{"compound": "bare Mo(110)", "system": "bis(cyclopentadienyl)dihydridomolybdenum adsorbed on a full inhibitor layer of aniline (bound by aniline → C6H6N* + ½ H2; 2.6 per nm²), less one molecule per cell,, 1.54 nm² cell", "method": "r2SCAN+rVV10", "shortest distance from the molecule's H to the surface's Mo [angstrom]": 1.87, "closest-contact distance r_min from adsorbate Mo to surface Mo [angstrom]": 2.71, "height of the precursor Mo atom above the topmost heavy atom of the undisturbed layer [angstrom]": 0.0, "net Bader charge of the adsorbed molecule [e]": -0.89}